Calculated properties

InNi2SbZr2 (space group I-42d)
functional: DFT-HSE06
remark: doubtful
effective mass of electrons: 0.36 m_e

AlGaS2Se (space group Cm)
functional: r2SCAN+rVV10
remark: doubtful
effective mass of electrons: 0.26 m_e

Mg3Pb4Se7 (space group C2/m)
functional: vdW-DF2
effective mass of electrons: 0.28 m_e

CuO3Y (space group Pbcm)
functional: DFT-PBEsol
effective mass of electrons: 3.37 m_e